DFT results

According to HSE06, Lu on Hf's site next to interstitial Li in monoclinic HfO2 in P21/c (remark: some electrons of Lu_Hf–Li_i(-2) may be the host's own; some electrons of Li_i(-1) may be the host's own) has a binding energy of the complex (> 0 is attractive) for E_F at the CBM of -0.03 eV.
According to r2SCAN, Hf on Si's site next to interstitial H in alpha-quartz SiO2 in P3221 has a binding energy of the complex (> 0 is attractive) for (Hf_Si–H_i)^{+1} formed from Hf_Si^{0} + H_i^{+1} of 0.27 eV and a binding energy of the complex (> 0 is attractive) for (Hf_Si–H_i)^{-1} formed from Hf_Si^{0} + H_i^{-1} of 0.77 eV.
According to HSE06, a F_O-Zr_Al pair in alpha-aluminium oxide in R-3c (remark: some electrons of F_O–Zr_Al(-3) may be the host's own) has a binding energy of the complex (> 0 is attractive) for E_F at the CBM of 2.76 eV.
According to HSE06, a Mo_W-V_Se pair in 2H-tungsten(IV) selenide in P6_3/mmc has a binding energy of the complex (> 0 is attractive) for E_F at the VBM of -0.03 eV, a binding energy of the complex (> 0 is attractive) for E_F at midgap of -0.03 eV, a binding energy of the complex (> 0 is attractive) for E_F at the CBM of 0.20 eV and a binding energy of the complex (> 0 is attractive) for neutral pair from neutral constituents of -0.03 eV.
According to HSE06, an Al_Hf-Sc_Hf pair in ordered Hf0.5Zr0.5O2 in Pc (an ordered alloy) (remark: the host may rearrange around Al_Hf–Sc_Hf(+1); the host may rearrange around Al_Hf(+1)) has a binding energy of the complex (> 0 is attractive) for (Al_Hf–Sc_Hf)^{+1} formed from Al_Hf^{+1} + Sc_Hf^{0} of 1.47 eV.
According to HSE06, a Cl_C-N_C pair in 4H-carborundum in P6_3mc has a binding energy of the complex (> 0 is attractive) for (Cl_C–N_C)^{+3} formed from Cl_C^{+2} + N_C^{+1} of -0.70 eV, a binding energy of the complex (> 0 is attractive) for (Cl_C–N_C)^{+2} formed from Cl_C^{+1} + N_C^{+1} of 0.11 eV, a binding energy of the complex (> 0 is attractive) for (Cl_C–N_C)^{+1} formed from Cl_C^{0} + N_C^{+1} of 0.31 eV, a binding energy of the complex (> 0 is attractive) for (Cl_C–N_C)^{0} formed from Cl_C^{-1} + N_C^{+1} of 0.56 eV and a binding energy of the complex (> 0 is attractive) for (Cl_C–N_C)^{-1} formed from Cl_C^{-1} + N_C^{+1} + e⁻ of 0.64 eV.
At the HSE06 level, a Ga_Zr-Si_Zr pair in baddeleyite (zirconium oxide) shows a binding energy of the complex (> 0 is attractive) for E_F at midgap of 0.71 eV and a binding energy of the complex (> 0 is attractive) for neutral pair from neutral constituents of 0.96 eV.
At the r2SCAN level, a Ga_Sn-N_O pair in romarchite (stannous oxide) shows a binding energy of the complex (> 0 is attractive) for (Ga_Sn–N_O)^{-2} formed from Ga_Sn^{-1} + N_O^{-1} of -0.31 eV.
At the r2SCAN level, a Hf_Ga-Hf_Ga pair in β-gallia shows a binding energy of the complex (> 0 is attractive) for (Hf_Ga–Hf_Ga)^{+2} formed from Hf_Ga^{+1} + Hf_Ga^{+1} of -0.30 eV.
At the HSE06 level, a Ca_Ga-Ca_Ga pair in gallium(III) nitride (GaN) (remark: the host may rearrange around Ca_Ga–Ca_Ga(+1)) shows a binding energy of the complex (> 0 is attractive) for E_F at the VBM of 0.68 eV.
At the PBE0 level, an Al_Zn-F_O pair in indium gallium zinc oxide (InGaZnO4) in P2/m (an ordered alloy) shows a binding energy of the complex (> 0 is attractive) for (Al_Zn–F_O)^{+2} formed from Al_Zn^{+1} + F_O^{+1} of -0.42 eV.
According to HSE06, a Ge_La-Ge_La pair in hexagonal lanthanum(III) oxide in P-3m1 has a binding energy of the complex (> 0 is attractive) for E_F at midgap of -0.13 eV and a binding energy of the complex (> 0 is attractive) for neutral pair from neutral constituents of 1.97 eV.